Simulation summary

[PBEsol] In2SnO5 [Cmcm], Ga substituting for In, 1 in 8: theoretical widest band gap in the vicinity of the Fermi level = 1.404 eV, theoretical electronic gap between occupied and empty levels = 1.404 eV
[r2SCAN+SOC] Sr2Zn4GeSi3 [P-4m2]: N(E) within ~0.4 eV of E_F = 0.189 states/eV per atom